Simulation summary

[PBE] Al2 As8 Ga5 In1 [Cm]: mean bond length between the As site and its 4 nearest neighbours = 2.513 Å
[PBE] As2 O8 Zn3 [C2/c]: mean bond length between the As site and its 4 nearest neighbours = 1.733 Å
[PBEsol] As1 Ga2 N1 [Cm]: mean bond length between the As site and its 4 nearest neighbours = 2.409 Å
[PBEsol] In2Ga3As5 [C2]: mean bond length between the As site and its 4 nearest neighbours = 2.527 Å